DFT results

Task: estimate the r2SCAN with spin–orbit coupling result for BaZn2Sb2 (No. 62) (remark: The undoped crystal's own electrons and holes change the coefficient by 10 μV/K or more up to 10¹⁹ per cm³ at 300 K, up to 10²⁰ at 600 K and up to 10²⁰ at 900 K, and the second set's often at heavier doping and lower temperature too. Those values, of which some even have their sign reversed, hang on the overlap, and on giving electrons and holes the same relaxation time. r2SCAN can close a real gap. HSE06 gives these bands a gap of 0.05 eV).
Answer: n_i at 300 K 1.3e+19 cm^-3, n_i at 600 K 3.1e+19 cm^-3 and n_i at 900 K 5.6e+19 cm^-3